Formula	System	Theory	Remark	Result
O vacancy near the Al$_{2}$O$_{3}$/cation-terminated In$_{0.5}$Ga$_{0.5}$As(001) interface	0.1 Å into the In0.5Ga0.5As from interface 1, the upper cation-terminated (001) face of In0.5Ga0.5As against Al2O3, total charge +1, reaction: H in the O vacancy → the vacancy + H on a nearby anion	HSE06 + transition-state theory with a kT/h prefactor	one path at one site in one model; not checked against measurements	log10 k$_{f}$ (k$_{f}$ in s⁻¹, ZPE-corrected) at 125 °C -5.1; log10 k$_{f}$ (k$_{f}$ in s⁻¹, ZPE-corrected) at 400 °C 2.5; log10 k_−1 (k_−1 in s⁻¹, reverse step, ZPE-corrected) at 125 °C -6.1; log10 k_−1 (k_−1 in s⁻¹, reverse step, ZPE-corrected) at 400 °C 1.9
O vacancy near the interface of HfO$_{2}$/SiO$_{2}$ on Si(110)	0.5 Å into the amorphous SiO2 from interface 1, the upper (110) face of Si against SiO2, total charge 0, reaction: Si-Si + H2 → Si-H + H-Si	HSE06 + transition-state theory with a kT/h prefactor	one path at one site in one model; not checked against measurements	log10 k$_{f}$ (k$_{f}$ in s⁻¹, ZPE-corrected) at 125 °C -2.4; log10 k$_{f}$ (k$_{f}$ in s⁻¹, ZPE-corrected) at 400 °C 4.1; log10 k_−1 (k_−1 in s⁻¹, reverse step, ZPE-corrected) at 125 °C -10.7; log10 k_−1 (k_−1 in s⁻¹, reverse step, ZPE-corrected) at 400 °C -0.8
Si DB (back bonds: 2 Ge, 1 O) near the HfO$_{2}$/SiO$_{2}$/Si$_{0.75}$Ge$_{0.25}$(001) interface (Si$_{0.75}$Ge$_{0.25}$ pseudomorphic to Si)	0.4 Å into the Si0.75Ge0.25 from interface 4, the lower (001) face of Si0.75Ge0.25 against SiO2, total charge 0, reaction: Si-H + NH3 → Si-NH2 + H2	HSE06 + transition-state theory with a kT/h prefactor	one path at one site in one model; the molecule starts bonded to another atom; not checked against measurements	log10 k$_{f}$ (k$_{f}$ in s⁻¹, ZPE-corrected) at 125 °C -19.3; log10 k$_{f}$ (k$_{f}$ in s⁻¹, ZPE-corrected) at 400 °C -5.9
regular Si-N bond near the interface of Si2N2O on Si(001)	2.2 Å into the amorphous Si2N2O from interface 1, total charge 0, reaction: Si-N + H2 → Si-H + H-N	r²SCAN + transition-state theory with a kT/h prefactor	one path at one site in one model; not checked against measurements	log10 k$_{f}$ (k$_{f}$ in s⁻¹, ZPE-corrected) at 125 °C 1.4; log10 k$_{f}$ (k$_{f}$ in s⁻¹, ZPE-corrected) at 400 °C 6.4; log10 k_−1 (k_−1 in s⁻¹, reverse step, ZPE-corrected) at 125 °C -7.0; log10 k_−1 (k_−1 in s⁻¹, reverse step, ZPE-corrected) at 400 °C 1.3
regular Si-N bond near the interface of nitrided SiO2 on 4H-SiC(11-20)	0.8 Å into the 4H-SiC from interface 1, total charge 0, reaction: Si-N + H2 → Si-H + H-N	RPBE + transition-state theory with a kT/h prefactor	one path at one site in one model; not checked against measurements	log10 k$_{f}$ (k$_{f}$ in s⁻¹, ZPE-corrected) at 125 °C -14.2; log10 k$_{f}$ (k$_{f}$ in s⁻¹, ZPE-corrected) at 400 °C -2.9; log10 k_−1 (k_−1 in s⁻¹, reverse step, ZPE-corrected) at 125 °C 5.0; log10 k_−1 (k_−1 in s⁻¹, reverse step, ZPE-corrected) at 400 °C 8.5
missing O atom near the interface of amorphous SiO$_{2}$ with amorphous InGaZnO$_{4}$, atomistic model 2	1.3 Å into the amorphous InGaZnO4 from interface 2, total charge +2, reaction: H in the O vacancy + H on a nearby anion → the vacancy + H2	HSE06 + transition-state theory with a kT/h prefactor	one path at one site in one model; the reactants have a lower arrangement; not checked against measurements	log10 k$_{f}$ (k$_{f}$ in s⁻¹, ZPE-corrected) at 125 °C 9.5; log10 k$_{f}$ (k$_{f}$ in s⁻¹, ZPE-corrected) at 400 °C 11.1
O vacancy close to the Al$_{0.25}$Ga$_{0.75}$N(0001)/Al$_{2}$O$_{3}$ interface	0.8 Å into the amorphous Al2O3 from interface 1, the Ga face, (0001), of Al0.25Ga0.75N against Al2O3, total charge 0, reaction: the O vacancy + H2 → 2 H on its cations	r²SCAN + transition-state theory with a kT/h prefactor	one path at one site in one model; an end point may not be fully relaxed; more than one step, with one saddle converged; not checked against measurements	log10 k$_{f}$ (k$_{f}$ in s⁻¹, ZPE-corrected) at 125 °C 7.0; log10 k$_{f}$ (k$_{f}$ in s⁻¹, ZPE-corrected) at 400 °C 9.7
near-interface regular Si–O bond, a-HfO$_{2}$ on a-SiO$_{2}$	1.3 Å into the amorphous SiO2 from interface 1, total charge 0, reaction: Si-O + a free H atom → Si• + H-O	LC-ωPBE + transition-state theory with a kT/h prefactor	one path at one site in one model; the bonds that change differ from those named; the path may cross electronic states; an end point may not be fully relaxed; more than one step, with one saddle converged; not checked against measurements	log10 k$_{f}$ (k$_{f}$ in s⁻¹, ZPE-corrected) at 125 °C -15.6; log10 k$_{f}$ (k$_{f}$ in s⁻¹, ZPE-corrected) at 400 °C -3.7